Simulation summary

Crystal; Space group; Theory; Remark; Result
GaPt6V; P4/mmm; r2SCAN; metallic, and in good metals electrons carry most of the heat; "K/μ 2.76; longitudinal sound velocity 4.50 km s⁻¹; transverse acoustic velocity 2.22 km s⁻¹; Debye-averaged speed of sound 2.50 km s⁻¹; T_Debye 302 K; minimal lattice thermal conductivity (k_min) 0.82 W/m·K"
NH4Li(H2PO4)2; P21/c; r²SCAN+rVV10; -; "hole mass along an axis tilted 9° from [101] 12 m_0; hole mass along an axis tilted 10° from [10−1] 45 m_0"
GaMg2Ni2; Immm; r2SCAN; -; "modulus of the nickel nuclear quadrupole coupling e²Qq/h 14.8 MHz; highest pure quadrupole resonance frequency of nickel 7.49 MHz; Ga-site Vzz 13.4 ×10²¹ V/m²; EFG asymmetry (Ga) 0.64; modulus of the gallium nuclear quadrupole coupling e²Qq/h 55.6 MHz; highest pure quadrupole resonance frequency of gallium 29.6 MHz"
AgF4Pd; I4/mcm; r2SCAN; -; mean local plus induced spin moment per Pd atom 1 μ_B
Ag2PtSr6; P21/c; r2SCAN; -; DOS at the Fermi level 0.63 per eV per atom
CaLi2O7Ta2; I4/mmm; r2SCAN; -; "energy above the convex hull 31 meV/atom; cohesive energy of the solid 6.44 eV per atom; mass density 6.27 g/cc; energy of formation including the spin-orbit interaction -3.014 eV per atom"
PSTi; Immm; r2SCAN; -; "absorption cross section per unit volume of a small sphere in water from 400 to 700 nm 7.8 μm²/μm³; absorption cross section per unit volume of a small sphere in water from 700 to 1350 nm 3.9 μm²/μm³"
barium orthogermanate (Ba2GeO4); P21/m; HSE06; -; computed energy band gap 5.59 eV
Cs2CdF5; P4/mmm; r2SCAN; -; "magnetization 0.063 T; spin polarization at the Fermi level -100 %"
Sr3Au2In3; Cmcm; r2SCAN; -; "ε2^inter(0.5 eV) 73; ε2^inter(0.75 eV) 46; ε2^inter(1 eV) 29; ε2^inter(1.25 eV) 18; ε2^inter(1.5 eV) 15; ε2^inter(2 eV) 15"
La(H2PO2)3·H2O; P-1; HSE06; -; computed energy band gap 6.89 eV
GaLaPt2Si; P4/nmm; r2SCAN; -; "⟨V_Bader⟩(La) 20.3 Å^3; ⟨V_Bader⟩(Pt) 23.6 Å^3; ⟨V_Bader⟩(Ga) 14.5 Å^3; ⟨V_Bader⟩(Si) 12.2 Å^3"
CeI6In2Tl; R3; r²SCAN+U; -; cerium site moment 1.03 μ_B
AsCTiV; P-6m2; r2SCAN; -; "average Bader charge of Ti 1.58 e; average Bader charge of V 1.35 e; average Bader charge of C -1.88 e; average Bader charge of As -1.05 e"
NiO8P2Ti; R3; r²SCAN+U; -; "minimum P–O interatomic distance 1.48 Å; minimum Ti–O interatomic distance 1.86 Å; minimum Ni–O interatomic distance 1.97 Å"
FrLiNd2O4; Cmcm; r²SCAN shifted to the HSE06 gap; -; "long-wavelength refractive index 1.95; electronic dielectric constant 3.81; index of refraction n for 589 nm light 1.99; long-wavelength Δn 0.039; 589 nm birefringence 0.043; Abbe's number 35"
KMoNa3O5; C2/m; r2SCAN; -; "energy above the convex hull 0.0 meV/atom; cohesive energy of the solid 4.46 eV per atom; mass density 3.25 g/cc"
GeLaMg2Pt; I4mm; r2SCAN; -; "4s orbital population per Ge atom (occupied states) 1.5; DOS-weighted average of E − EF over occupied Ge 4s states -8.40 eV; 4p orbital population per Ge atom (occupied states) 3.6; DOS-weighted average of E − EF over occupied Ge 4p states -2.15 eV"
Mg2ScZn6; P6/mmm; r2SCAN; -; "ε1 at 633 nm -20; Im(ε) at 633 nm 20"
H5KO8P2; P21/c; r2SCAN; -; "K-site Vzz -1.87 ×10²¹ V/m²; EFG asymmetry (K) 0.97; modulus of the potassium nuclear quadrupole coupling e²Qq/h 2.72 MHz; highest pure quadrupole resonance frequency of potassium 1.56 MHz"
Co5Fe3; Im-3m; r2SCAN; -; "Fe-site Vzz 1.16 ×10²¹ V/m²; EFG asymmetry (Fe) 0.00"
Y3Fe4Si4; I-43m; r2SCAN; -; mean local plus induced spin moment per Fe atom 1.85 μ_B
C20H20Br4I2N4; P-1; r²SCAN+rVV10; -; "band-gap shift per unit pressure -39.6 meV/GPa; computed band-gap deformation potential dE_g/d ln V 0.50 eV; computed V(∂Eg^dir/∂V) 0.33 eV; bulk modulus under hydrostatic loading 12.6 GPa"
MgSn3Zr5; P63/mcm; r2SCAN; -; DOS at the Fermi level 0.77 per eV per atom